Simulation summary

free-standing HfO$_2$ slab (parent phase: monoclinic P21/c, orientation: (001), cation layers: 6), nothing adsorbed on either face by r²SCAN+rVV10 (remark: not checked against measurements) -> average Bader charge on the cations of cation plane 1, counting inwards from the surface (mean of the two sides) 2.59 e, average Bader charge on the cations of cation plane 2, counting inwards from the surface (mean of the two sides) 2.65 e, average Bader charge on the cations of cation plane 3, counting inwards from the surface (mean of the two sides) 2.65 e
otherwise H-terminated Si(001)-(2×1), reaction SiH2CH3* + H* → SiH2* + CH4(g) (elimination from an adsorbed fragment; the group's CH3 leaves with the other site's H) at neighbouring atoms of two dimers in one row (Ge-SiH2CH3 and Ge-H), surface supercell of 2.36 nm² by transition-state theory on RPBE//r²SCAN+rVV10 (remark: not checked against measurements) -> decadic logarithm of the kinetic constant for passing over the barrier, k in s⁻¹, at 400 °C -6.3, decadic logarithm of the kinetic constant for passing over the barrier, k in s⁻¹, at 600 °C -1.9, decadic logarithm of the kinetic constant for passing over the barrier, k in s⁻¹, at 800 °C 0.8, decadic logarithm of the kinetic constant for passing over the barrier, k in s⁻¹, at 1000 °C 2.7
reaction AlH(acac)* → Al(acac)* + H* on Cu(111), acac: acetylacetonate by RPBE//rev-vdW-DF2 (remark: this method puts whole depositions too far uphill) -> reaction energy relative to isolated adsorbed species, without coadsorbate interactions -0.12 eV
the Σ29 (423)[11-2] symmetric tilt grain boundary in rock-salt MgO by DFT-r2SCAN (remark: not checked against measurements) -> work of separation (W$_{sep}$) 2.74 J m⁻²
gas-phase reaction Si(CH3)3(N(C(CH3)(NCH(CH3)2))(CH(CH3)2)) → Si(CH3)3(NHCH(CH3)2) + CH3CH(CH3)NCCH2 by ωB97M-V//PBE0-D3(BJ) (remark: not checked against measurements) -> Δ$_r$H(298 K) 119.8 kJ mol⁻¹
gas-phase reaction HfCpCl3 + Si(NH2)4 → Hf(NHSi(NH2)3)CpCl2 + HCl, second reactant: a molecular model of an amino group; surface modeled: silicon nitride by transition-state theory with Eckart tunneling on ωB97M-V//ωB97X-D3(BJ) (remark: not checked against measurements; the pair has a much lower bound form, so the molecule may stay on the site instead; another of the model's groups binds in the highest saddle, which may lie too low) -> log10 of the reaction efficiency k/k$_{coll}$ at 100 °C in the high-pressure limit -7.2, log10 of the reaction efficiency k/k$_{coll}$ at 200 °C in the high-pressure limit -7.3, log10 of the reaction efficiency k/k$_{coll}$ at 300 °C in the high-pressure limit -7.4, log10 of the reaction efficiency k/k$_{coll}$ at 400 °C in the high-pressure limit -7.4
bare TiN(100), tricarbonyl(2,3-dimethylbutadiene)ruthenium adsorbed on a full inhibitor layer of 3-hexyne (bound by hexyne → C6H9* + ½ H2; 2.8 per nm²), less one molecule per cell,, 1.78 nm² cell by optB88-vdW//r²SCAN+rVV10 (remark: not checked against measurements; its electronic state is in doubt; the adsorbed precursor has a lower state, perhaps behind a barrier) -> adsorption energy for molecular (undissociated) adsorption, negative if favorable -1.06 eV
cluster of 6 Cu atoms on Mo(110), non-reacted adsorption configuration by RPBE (remark: the same calculation in r2SCAN+rVV10 missed its lab check) -> energy of the heaped or upright form less the flat-lying form 0.86 eV
aqueous Ge-O scission with H$_2$O$_2$ as the etching species (no O-O cleavage, GeCl(OH)$_2$-OGeH$_3$ cluster for GeO$_2$), associative attack at 1 molar etchant, with 3 more water molecules included explicitly by ωB97M-V/SMD//B3LYP-D4 (remark: this method missed its lab check) -> free energy of the pre-reaction complex with respect to the isolated reactants at 25 °C 17.6 kJ mol⁻¹, ΔG at 25 °C from the separated reactants to the first transition state (Ge–O bond formation with hydrogen transfer) 42.5 kJ mol⁻¹, ΔG of the first intermediate (adduct) vs. separated reactants at 25 °C 38.1 kJ mol⁻¹, free energy of the hydrogen-transfer transition state TS2 with respect to the isolated reactants at 25 °C 41.7 kJ mol⁻¹, relative Gibbs energy of the adduct INT2 (25 °C, separated reactants as zero) 32.8 kJ mol⁻¹, Gibbs free energy of TS3 (Ge-O bond cleavage) relative to the separated reactants at 25 °C 48.8 kJ mol⁻¹
SiH3(NMe2) adsorbed on bare NiSi(010), in the setting Pnma, whose b is the shortest axis, coverage 0.89 per nm², intact by r²SCAN+rVV10 (remark: the thin slab distorts; the surface is metastable, as it has a lower form) -> adsorbate charge state from Bader charge analysis (net charge, electron gain negative) -0.23 e, work function change upon adsorption -1.04 eV
NiAl in Pm-3m, free-standing 1.21 nm thick (110) film, 6 atomic layers, with 8.6 N atoms/nm² adsorbed in an ordered layer on the top face, 300 K, current along [001] by PBEsol on rescaled r²SCAN geometries (remark: not checked against measurements) -> ballistic conductance divided by width (G$_b$/W) 12.6 G₀/nm, Sharvin conductance per unit cross section G$_{Sh}$/A 0.801 ×10¹⁵ S/m², ballistic conductance per unit area normalised by its bulk value 0.805, σ/σ$_{bulk}$ (same constant τ) 0.540, ballistic conductance ratio G/G$_{clean}$ (same crystallographic direction) 0.801
the reaction Ru(MeCp)2* → Ru(MeCp)* + (MeCp)* on Ru(0001) by rev-vdW-DF2 (remark: the saddle is mainly another motion than the bond's breaking) -> breaking Ru-C bond distance at the TS 2.23 Å, ν$_{imag}$ of the transition state (magnitude, slab frozen) 30 1/cm, q$_{Bader}$(ads) at the TS -0.12 e, E$_{ZPE}$(TS) − E$_{ZPE}$(IS) -0.10 eV
bond-breaking step that turns adsorbed SiF$_4$ into adsorbed SiF$_3$ plus fluorine adatom on Si/Ti-terminated Ti$_5$Si$_3$(0001) by harmonic transition-state theory on optB88-vdW//rev-vdW-DF2 (remark: the same calculation in rev-vdW-DF2 missed its lab check on barriers; the program warned about an electronic state; the barrier may be too low, as DFT didn't follow the whole path) -> log10 k$_f$(200 °C) in s⁻¹ 12.0, log10 k$_f$(300 °C) in s⁻¹ 12.2, log10 k$_f$(400 °C) in s⁻¹ 12.3, base-10 logarithm of the per-site reverse rate constant in s⁻¹ at 300 °C and unit coverages -1.1, log10 of the reactive sticking coefficient at 300 °C 0.0
vapor-phase conversion of NbF$_5$ and Al(CH$_3$)$_3$ into Nb(CH$_3$)F$_4$ and Al(CH$_3$)$_2$F by exchange of ligands by transition-state theory with Eckart tunneling on PBE0-D3(BJ)//ωB97X-D3(BJ) (remark: not checked against measurements; in ωB97M-V at 300 °C it's limited by collisions, so only an upper bound; overstated, as the saddle lies below the reactants) -> base-10 logarithm of the limiting high-pressure rate constant k$_∞$ in cm³ molecule⁻¹ s⁻¹ at 100 °C -9.5, base-10 logarithm of the limiting high-pressure rate constant k$_∞$ in cm³ molecule⁻¹ s⁻¹ at 200 °C -9.5, base-10 logarithm of the limiting high-pressure rate constant k$_∞$ in cm³ molecule⁻¹ s⁻¹ at 300 °C -9.5, base-10 logarithm of the limiting high-pressure rate constant k$_∞$ in cm³ molecule⁻¹ s⁻¹ at 400 °C -9.7
the gas-phase dissociation TaCl4(StBu) → TaCl4 + StBu by B2GP-PLYP-D3(BJ)//ωB97X-D3(BJ) (remark: not checked against measurements) -> BDE at 0 K 2.97 eV
β-Si$_3$N$_4$(0001) with surface densities of 6.0 nm⁻² for NH$_2$ and 6.0 nm⁻² for NH, band of the antisymmetric C-H stretch of CH3 bonded to Si (4 modes per cell) at the reacting site after the step N-H* + SiMe3Cl → N-SiMe2Cl* + CH4, simulation cell of 1.5 nm² by r²SCAN+rVV10 (remark: such values missed their lab check in r2SCAN+rVV10; the product may have lower forms) -> harmonic vibrational frequency (intensity-weighted average) 3107 1/cm, anharmonic vibrational frequency in the Morse approximation 2980 1/cm, harmonic freq. (deuterated, H → D) 2299 1/cm
amorphous SiO$_2$ with one added Mg atom, q = +1, E$_F$ = E$_g$/2 above the VBM, average of the lowest-energy sites of all cells by DD-PBE0 on r²SCAN geometries (remark: not checked against measurements; a learned potential made the glass) -> solution energy with a gas-phase Mg atom as reference -1.52 eV
gaseous WOI2, name: diiodooxotungsten by ωB97M-V without VV10//ωB97X-D3(BJ) -> electric dipole moment 1.02 D
NbCl$_5$ on the bare p(2×2)-reconstructed Ge(100) surface with buckled dimers, coverage 0.78 × 10¹⁴ cm⁻², molecular state by r²SCAN+rVV10 in VASP (remark: this method missed its lab check; partly dissociated, with a bond stretched by over 18%) -> adsorption energy E$_{ads}$ (negative = exothermic) -1.93 eV
C2* on Si-terminated NbSi$_2$(10$\bar{1}$2) by rev-vdW-DF2 -> sum of net atomic Bader charges over the adsorbate -2.15 e, work-function difference between the surface with and without the adsorbate, one adsorbate per 1.53 nm² -0.06 eV, harmonic ν$_{max}$ of the adsorbate 1463 1/cm
hydrogenated amorphous silicon-carbon alloy (a-SiC:H) with 42 at.% H (model composition Si$_{40}$C$_{44}$H$_{60}$), one He atom by transition-state theory on rev-vdW-DF2 on r²SCAN+rVV10 geometries (remark: not checked against measurements; the glass is a bond-switching model; uncertain by an order of magnitude or more; a real film may be far more permeable) -> log10 permeability in mol/(m s Pa) at 25 °C (dilute-gas limit, median of 5 cells) -24.2, log10 permeability in mol/(m s Pa) at 200 °C (dilute-gas limit, median of 5 cells) -20.1, log10 permeability in mol/(m s Pa) at 400 °C (dilute-gas limit, median of 5 cells) -18.1
otherwise H-terminated Si(001)-2×1, band of the twist of SiH2 bonded to Ge and Si (mixed with the rock of SiH3 bonded to Si; wag of SiH2 bonded to Ge and Si; one mode per cell) at the reacting site after the step Si2H6(g) → Si2H5* + H* (at the two atoms of one dimer (bare Si and bare Ge)), simulation cell of 2.4 nm² by r²SCAN+rVV10 (remark: not checked against measurements; this method's intensities are noisy on Si and Ge, and weak ones by twofold or more; the product may have lower forms) -> infrared intensity per cell for polarization perpendicular to the surface 4.0 km/mol
the reaction CHOH* → CH* + OH* on Rh(211) by harmonic transition-state theory on optB88-vdW//rev-vdW-DF2 (remark: the same calculation in rev-vdW-DF2 missed its lab check on barriers) -> log10 k$_f$(200 °C) in s⁻¹ 2.6, log10 k$_f$(300 °C) in s⁻¹ 4.4, log10 k$_f$(400 °C) in s⁻¹ 5.6, base-10 logarithm of the per-site reverse rate constant in s⁻¹ at 300 °C and unit coverages -2.3
interstitial O in amorphous In-Zn-O with an In/Zn atomic ratio of 1/3, at a site where it rests at charge 0 as a peroxide ion, with O bonded to Zn at 2.07 Å, In at 2.28 Å, In at 2.41 Å, and O bonded to Zn at 2.05 Å, Zn at 2.10 Å, In at 2.22 Å, Fermi level at the conduction band minimum, against ½O2 by DD-PBE0 (remark: a learned potential made the glass; not checked against measurements, and a related check on crystals missed; one site in one model; includes a lasting rearrangement of the glass) -> energy of formation for charge state 0 0.81 eV